| Formula | Space group | Case | Theory | Remark | Result |
|---|---|---|---|---|---|
| tetragonal CsKOsO4 (cesium potassium osmium oxide) | I-4, tetragonal | - | r²SCAN | - | lowest optical phonon at the zone centre (negative if imaginary) 60.91 cm⁻¹; mean electronic relative permittivity 2.377; long-wavelength refractive index (mean over directions) 1.542 |
| CaIn2P2 | R-3m | - | vdW-DF-cx | doubtful: it includes the strain energy of another functional's geometry | formation energy -0.6 eV/atom |
| V3Ag2 | I4/mmm | - | HSE | - | bulk modulus 128 GPa |
| trigonal Al2BP3 | P3m1, trigonal | +2% uniaxial strain along [0001] | evGW0@r2SCAN | - | calculated smallest direct gap 2.410 eV |